Computed values

| compound | space group | functional | remark | bulk modulus [GPa] |
|---|---|---|---|---|
| Sc2RuPd | P4/mmm | PET-MAD-S 1.6 (machine-learned potential) | - | 111 |
| Nb4VTl | Amm2 | PET-OMat-S (machine-learned potential) | - | 152 |
| orthorhombic CrPd₅Au₆ | Immm, No. 71 | PET-OMat-S (machine-learned potential) | not the ground state | 120 |
| RaPbTeO6 | P312 | PBEsol | - | 79 |
| cubic VPd₁₂ | Im3̄, No. 204 | GFN1-xTB (tight binding) | - | 142 |
| monoclinic Au₈Sn₂SiGeSb₄ | C2/m, No. 12 | r²SCAN | - | 92 |
| cubic Sr₂TiSnO₆ | Fm3̄m, No. 225 | LDA | - | 186 |
| monoclinic OsRu₂Pd₄ | C2/m, No. 12 | PET-MAD-S 1.6 (machine-learned potential) | - | 215 |
| monoclinic Ni₈Ga₂Sb | C2/m, No. 12 | PET-OMat-S (machine-learned potential) | - | 165 |
| orthorhombic Cs₂Ca₂H₂Cl₃F | Fmmm, No. 69 | PET-MAD-S 1.6 (machine-learned potential) | - | 30 |
| Hf2SiGeO8 | I-4m2 | SOGGA | - | 227 |
| monoclinic Rb₅H₃Cl₂ | C2/m, No. 12 | PBEsol | - | 14 |
| monoclinic Ta₂TiNb₃Pt₂ | C2, No. 5 | MACE-MPA-0 (machine-learned potential) | - | 228 |
| tetragonal AuAgIn₄ | P4/mmm, No. 123 | PBEsol | - | 62 |
| Fe2P-type Pd₂Ge | - | PET-OMat-S (machine-learned potential) | - | 149 |
| tetragonal ytterbium niobate (YbNbO₄) | I4₁/amd, No. 141 | PBEsol | - | 147 |